{"compound": "In4NAs3", "space_group": "R3m", "system": "(0001)-plane biaxial strain: -0.8%", "method": "GFN1-xTB (tight binding)", "average volume per atom [Å³/atom]": 24.4}
{"compound": "NiAs-type TiAs", "space_group": "P6_3/mmc", "system": "P = 6 GPa", "method": "r2SCAN", "average DOS within approximately ±0.2 eV of the Fermi level [states/eV per atom]": 0.722, "average Fermi velocity [10⁵ m/s]": 3.298, "ħω_p (directional average) [eV]": 3.624, "ħω_p,ab [eV]": 3.134, "Drude plasma energy ħω_p along the c axis [eV]": 4.444, "ρ0λ averaged over transport directions [10⁻¹⁶ Ω m²]": 12.96}